DFT results

## orthorhombic Sn₃CoAg₈Te₄S₈ (Fmm2)
r2SCAN+rVV10 results
formation energy: -0.2 eV per atom

## monoclinic PtCuS₂ (C2/m)
HSE06 hybrid DFT results
calculated least direct gap: 0.66 eV
calculated band gap with spin-orbit coupling: 0.53 eV

## palmierite-type V₂Sr₃O₈, (10-11) facet
r2SCAN meta-GGA results
adsorption energy of whole CH4 in r2SCAN: -0.15 eV

## triclinic Ni₃Fe₄ (P-1), (02-1) facet
r2SCAN+rVV10 results
surface energy: 2.6 J/m²